{"compound": "L12 triuranium silicide", "method": "r²SCAN", "CIE 1976 lightness": 84, "a* (CIELAB colour)": 2, "yellowness (b*)": 5, "C*": 5}